Fe3Co4Ge2(10-10) surface in P-3m1 was studied in RPBE, where its work function equals 4.32 eV.